Computed values

W(110), with half a layer of O in threefold hollows (2×1), reaction HfCp(NMe2)3 → C11H22HfN3* + H* (by C-H scission, on the surface's metal atoms; HfCp(NMe2)3 = (cyclopentadienyl)tris(dimethylamido)hafnium), 1.13 nm² cell, gas at 10 Pa by transition-state theory on optB88-vdW//r2SCAN+rVV10 (remark: r2SCAN+rVV10 missed its lab check on sticking probabilities; crowded by its periodic images) -> Arrhenius activation energy Ea with the adsorbed state as initial state, T = 250 °C 0.95 eV, log10(k_−1/s⁻¹) for the reverse step at 250 °C 4.7, base-10 logarithm of the reactive sticking coefficient, 250 °C -5.9
amorphous HfO2 surface bearing 6.7 OH groups per nm², reaction SiMe3(NHSiMe3) → SiMe3* + NHSiMe3* (with one of the surface's OH pulled off it and onto the Si, so that the unit has no bond to the surface; SiMe3(NHSiMe3) = hexamethyldisilazane), 1.19 nm² cell, gas at 10 Pa by transition-state theory on r2SCAN+rVV10 (remark: this method missed its lab check on sticking probabilities; a product has no bond to the surface, and might desorb; one patch of a glass that a learned potential made; the product can fall back, so it assumes a further step that takes 1 s; with estimated vibrations) -> log10 of net reaction events per site per second at 150 °C, disregarding competing reactions -6.8, log10 of net reaction events per site per second at 250 °C, disregarding competing reactions -8.6, log10 of net reaction events per site per second at 350 °C, disregarding competing reactions -9.9, log10 of net reaction events per site per second at 450 °C, disregarding competing reactions -10.8
Ru(0001) with a (2×2) overlayer of 0.25 ML O in hcp hollow sites, inhibitor layer of butanethiol (bound by BuSH → C4H9S* + ½ H2), 1.76 nm² cell by r2SCAN+rVV10 (remark: this method missed its lab check on layers' densities and losses) -> areal density at saturation (limit: no sites left, or further molecules bound more than 1.6 eV less strongly than the first) 5.7 molecules per nm²
TiN(111), with a full layer of O in the places of the next N, and H on one O in three, carrying the product of O-H* + Ru(EtCp)2 → O-Ru(EtCp)* + EtCpH, reaction Ru(EtCp)* + H2 → RuH* + EtCpH, 0.93 nm² cell by RPBE//r2SCAN+rVV10 (remark: not checked against measurements; a lower path may exist; a structure isn't fully relaxed; its electronic state is in doubt; the precursor's own reaction is doubtful) -> apparent activation energy relative to the separated reactants 1.23 eV
clean Cu(111), reaction Ru(EtCp)2 → C14H17Ru* + H* (by C-H scission; Ru(EtCp)2 = bis(ethylcyclopentadienyl)ruthenium) at a full inhibitor layer of butanoic acid (bound by nPrCOOH → C4H7O2* + ½ H2; 6.1 per nm²), 1.48 nm² cell, gas at 10 Pa by transition-state theory on r2SCAN+rVV10 (remark: not checked against measurements; a surface atom is drawn up, over an unknown barrier; from a constrained structure, not a true saddle; the final products' energy is unknown; with estimated vibrations) -> log10 of net reaction events per site per second at 150 °C, disregarding competing reactions -44.6, log10 of net reaction events per site per second at 250 °C, disregarding competing reactions -36.2, log10 of net reaction events per site per second at 350 °C, disregarding competing reactions -30.5
NH2/NH-terminated amorphous Si3N4 (4.3 NH2/nm², 4.3 NH/nm²), reaction N-H* + Mn(iPr-amd)2 → N-Mn(iPr-amd)* + HiPr-amd (Mn(iPr-amd)2 = bis(N,N'-diisopropylacetamidinato)manganese), 2.33 nm² cell by r2SCAN+rVV10 (remark: one patch of a glass that a learned potential made; the slab has a lower form) -> ZPE correction to the transition-state energy, relative to the separated reactants -0.03 eV
amorphous SiO2 surface bearing 4.1 OH groups per nm², reaction O-H* + LaCp3 → O-La(C5H5)2* + CpH (LaCp3 = tris(cyclopentadienyl)lanthanum) at a full inhibitor layer of (dimethylamino)trimethylsilane (bound by SiMe3(NMe2) + H* → SiC3H9* + C2H7N; 2.8 per nm²), less one molecule per cell,, 1.45 nm² cell by HSE06-D3(BJ)//r2SCAN+rVV10 (remark: not checked against measurements; one patch of a glass that a learned potential made; the slab has a lower form) -> apparent activation energy relative to the separated reactants -0.21 eV, ΔE‡ (from the adsorbed state) 0.82 eV, ΔETS, inhibited minus uninhibited surface, each at its best site 0.60 eV, energy change of reaction from isolated reactants to adsorbed products -0.68 eV, overall reaction energy, separated reactants to separated products -0.47 eV